[DFT-r2SCAN] InGaZnO4 in the amorphous state, Zn atom (neighbours O at 1.89, 1.95, 2.01 and 2.04 Å; nearest metal In at 2.99 Å; 3.77 Å from the defect) at interstitial H (charge +1; as a hydroxyl; nearest metals Ga at 2.3 Å, In at 2.6 Å, Ga at 2.6 Å, Zn at 2.7 Å and Ga at 2.9 Å) (remark: such values missed their lab check; a learned potential made the glass): quadrupole coupling C_Q of ⁶⁷Zn = -21.4 MHz, field-gradient asymmetry η = 0.41